Computed values

HSE06 predicts that the N_O–La_Zr complex in monoclinic zirconium dioxide (charge -1, spin 1/2, on the O site with 4 Zr at a mean 2.21 Å, about C1 symmetry, nucleus: Zr with 6 O at 2.06 to 2.26 Å and 1 N at 2.28 Å, 2.28 Å from the atom with the most spin) (remark: this charge is never the stable one; the isotropic part is numerically unsure by about 3 MHz; the isotropic part lacks core polarization) has a ⁹¹Zr Fermi contact term A_iso of 10.4 MHz.